{"compound": "orthorhombic Fe6BC", "space_group": "No. 26", "method": "r²SCAN + spin-orbit coupling", "orbital moments (spins along c, C) [μB]": -0.002, "orbital moments (spins along b, C) [μB]": -0.003}
{"compound": "hexagonal RhFe2Ba3O9", "space_group": "No. 186", "method": "r²SCAN + spin-orbit coupling", "orbital moments (spins along c, Rh) [μB]": 0.031, "orbital moments (spins along a, Rh) [μB]": 0.026}
{"compound": "tetragonal Sn2Rh4Ni2B", "space_group": "No. 139", "method": "r²SCAN + spin-orbit coupling", "orbital moments (spins along a, Ni) [μB]": 0.017}
{"compound": "monoclinic Ir3Rh5Co2", "space_group": "No. 12", "method": "r²SCAN + spin-orbit coupling", "orbital moments (spins along [0.70 0 1], Co) [μB]": 0.096}
{"compound": "hexagonal IrFe3Hf2", "space_group": "No. 194", "method": "r²SCAN + spin-orbit coupling", "orbital moments (spins along a, Hf) [μB]": -0.015}
{"compound": "orthorhombic CrMo2", "space_group": "No. 63", "method": "r²SCAN + spin-orbit coupling", "orbital moments (spins along b, Cr) [μB]": -0.004, "orbital moments (spins along a, Cr) [μB]": -0.005}
{"compound": "tetragonal Al2IrNiCo2Mn2", "space_group": "No. 115", "method": "r²SCAN + spin-orbit coupling", "orbital moments (spins along c, Mn) [μB]": 0.033, "orbital moments (spins along c, Ir) [μB]": -0.035, "orbital moments (spins along a, Mn) [μB]": 0.037, "orbital moments (spins along a, Ir) [μB]": -0.067}
{"compound": "cubic RuCr6Si", "space_group": "No. 200", "method": "r²SCAN + spin-orbit coupling", "orbital moments (spins along [111], Cr) [μB]": -0.006, "orbital moments (spins along [2 −1 −1], Cr) [μB]": -0.005}